## atomic fluorine occupying a subsurface interstice of silicon/titanium-terminated TiSi(210), axes b < c < a, the most weakly bound atom of an adsorbed layer of 5.1 F atoms/nm² (5 per cell), with the others left on the surface, most stable site up to 2.15 Å deep
rev-vdW-DF2 results
lowest of the three vibrational frequencies of F (host atoms fixed): 289 cm⁻¹
frequency ν of the second stiffest of the three localized F modes with the host held fixed: 333 cm⁻¹
highest of three vibrational eigenfrequencies with only the F atom free to move: 365 cm⁻¹